Computed values

YAlO₂S (P4mm), for T = 600 K by DFT-r2SCAN → 50% quantile of the κL-weighted phonon frequency distribution 96 1/cm, 90% quantile of the κL-weighted phonon frequency distribution 363 1/cm
K₃Ba₂US₆ (C2/m) by r²SCAN+rVV10 → average K vibrational frequency ωav 115 1/cm, average Ba vibrational frequency ωav 93 1/cm, average U vibrational frequency ωav 113 1/cm, average S vibrational frequency ωav 200 1/cm
Sm2Pd2Cd (P4/mbm) by DFT-r2SCAN → relative increase in electrical resistivity with temperature at room temperature 0.34 % per K, ρ(77 K) 9.0 μΩ cm, ρ_wire (8 nm, 300 K, best of three axes) 50 μΩ cm, current-weighted electron mean free path at room temperature 4.6 nm, τ_Drude (300 K) 8.1 fs, electronic thermal conductivity LσT at room temperature (Wiedemann–Franz) 17 W/mK
Rb₂Mn₃Se₄ (Ibam) by r²SCAN+rVV10 and HSE06 → static dielectric constant κ 8
Sn3O4 (P42/mbc) by DFT-r2SCAN → enthalpy of formation -1.6 eV/atom
LaCuGe₂ (Cmcm) by DFT-r2SCAN → Tc (μ* = 0.10) 0.51 K, Tc (μ* = 0.16) 0.00 K
Zr₂TeS₃ (C2/m), for T = 300 K by r²SCAN+rVV10 → phonon thermal conductivity (κph) 5.4 W/mK, phonon thermal conductivity of the isotopically pure crystal 5.4 W/mK, lattice contribution to the thermal conductivity with 100 nm grains 3.2 W/mK, lattice contribution to the thermal diffusivity 3.6 mm²/s, isochoric heat capacity Cv 1.50 MJ/(m³ K), heat-capacity-weighted anharmonic linewidth (% of frequency) 2.6
BaSrCu₂S₂F₂ (P4mm), holes by r²SCAN+SOC → Seebeck coefficient S at T = 900 K and doping concentration 1e+18 cm⁻³ 749 uV/K, Seebeck coefficient S at T = 900 K and doping concentration 1e+19 cm⁻³ 551 uV/K, Seebeck coefficient S at T = 900 K and doping concentration 1e+20 cm⁻³ 353 uV/K, Seebeck coefficient S at T = 900 K and doping concentration 1e+21 cm⁻³ 157 uV/K
MgAlO(PO₄) (P2₁/c), for T = 300 K by DFT-r2SCAN → κ_lat (a axis) 8.1 W/mK, b-direction phonon thermal conductivity kph 8.4 W/mK, κL,c 7.7 W/mK
CdZnSn2As4 (I-4), at 300 K by r²SCAN+rVV10 → median phonon MFP for thermal transport 270 nm, thermal-conductivity-weighted median phonon group velocity 2.2 km/s, median τ of heat-carrying phonons 120 ps
CdZn₄Te₅ (P3m1), holes by r²SCAN+SOC → (S²σ/τ)_max at room temperature 2.0 ×10¹⁰ W/(m K² s), (S²σ/τ)_max at T = 600 K 6.5 ×10¹⁰ W/(m K² s), (S²σ/τ)_max at T = 900 K 14 ×10¹⁰ W/(m K² s)
CdPt3O6 (Cmmm), at 300 K by DFT-r2SCAN → phonon thermal conductivity (κph) 42 W/mK, phonon thermal conductivity of the isotopically pure crystal 43 W/mK, lattice contribution to the thermal conductivity with 100 nm grains 17 W/mK, lattice contribution to the thermal diffusivity 16 mm²/s, isochoric heat capacity Cv 2.61 MJ/(m³ K), heat-capacity-weighted anharmonic linewidth (% of frequency) 0.47